HSE06 run on SmGaO3 [Pnma] (remark: 4f levels left out) finished: calculated least direct gap = 5.82 eV, calculated band gap with spin-orbit coupling = 5.74 eV
r2SCAN run on magnesium metagermanate ilmenite, temperature: 300 finished: lattice thermal conductivity in its best direction at 300 K by the Boltzmann equation in r2SCAN = 18.11 W/(m K), mean lattice thermal conductivity with one isotope of each element at 300 K by the Boltzmann equation in r2SCAN = 17.43 W/(m K), share of the heat-carrying phonons' scattering that is by four-phonon collisions at 300 K by the Boltzmann equation in r2SCAN = 2.7 %, free path beyond which half of the heat is carried at 300 K by the Boltzmann equation in r2SCAN = 66.3 nm, lattice thermal conductivity along a at 300 K by the Boltzmann equation in r2SCAN = 18.11 W/(m K), lattice thermal conductivity along b at 300 K by the Boltzmann equation in r2SCAN = 18.11 W/(m K)
r2SCAN run on Hf4Al5(101) surface [No. 139] finished: work function = 4.0 eV
r²SCAN, from the optical spectrum run on C14 Laves phase LuRe2 finished: plasma energy of the free electrons = 4.23 eV
Meep, on r²SCAN with the gap of HSE06 run on gadolinium manganite [No. 62] finished: wire-grid extinction ratio at 193 nm = 32.9 dB, wire-grid transmittance at 193 nm = 26 %
r2SCAN run on BaInGeF(001) surface [No. 129] finished: surface energy = 0.7 J/m2
r2SCAN run on Th3In2C(111) surface [No. 65] finished: work function = 3.3 eV
r2SCAN run on Mg4In5Al [P4/m], (201) surface finished: surface energy = 0.6 J/m2
LDA run on Ti6IrGa [Pm-3], (210) surface finished: surface energy = 2.3 J/m2
r²SCAN+rVV10 run on Pd5Pt2 [C2/m] finished: largest atomic moment = 0.47 μB, magnetisation = 0.31 T, size of the spin polarisation at Fermi level = 38 %, lead of parallel spins over the best other order = 4 meV per magnetic atom
r²SCAN, from the Fermi surface run on YPt2Si [No. 62] finished: mean plasma frequency = 2.81 eV
r2SCAN run on Ba2Sc2O5(010) surface [No. 46] finished: surface energy = 1.1 J/m2